Ti3AlN2 MAX phase, neutral vacant titanium site (6-fold site), 48 atoms per supercell / HSE06 / DOS within ~0.4 eV of EF 0.349 states/eV per atom
Sc5IrNi4 (P4/mmm, no. 123), (110)-oriented surface, film thickness 8.8 Å / HSE06 / calculated bandgap energy 0.00 eV
LiTiSi2O6 clinopyroxene (C2/c, no. 15), (001)-oriented surface, film thickness 7.4 Å / r2SCAN+D3(BJ) / EA 4.53 eV
Sb3Se4 (C2/m, no. 12) / rev-vdW-DF2 / volume per atom 26.9 A^3/atom
WNi4 (C2/m), Pt substituting for Ni, 1 in 24 / SG4 / DOS within ~0.4 eV of EF 1.015 states/eV per atom
Pb3CdS2Se2 (R-3m), (11-20) surface, 6.2 Å film / r2SCAN / calculated bandgap energy 0.64 eV
BaSiS3 (C2/m, no. 12) / r2SCAN / formation energy from the elements -1.56 eV per atom
InVO4, (001) film, about 7 Å thick / HSE06 / EA 4.43 eV
L12 VPd3, strontium on the vanadium site, on 1 of 8 sublattice sites / HSE06 / DOS within ~0.4 eV of EF 0.618 states/eV per atom / spin polarization P close to the Fermi level 42.86 % / cell spin magnetic moment 12.3 μB / maximum atom-resolved spin moment 2.174 μB
Sc3IrGa3 (C2/m, no. 12) / r2SCAN / DOS within ~0.4 eV of EF 0.613 states/eV per atom
NiCuTe (P4/nmm) / HSE06 / DOS within ~0.2 eV of EF 0.331 states/eV per atom
LaCoPdP2 (P4/nmm, no. 129) / HSE06 (remark: doubtful: it includes the strain energy of another functional's geometry) / formation energy from the elements -1.08 eV per atom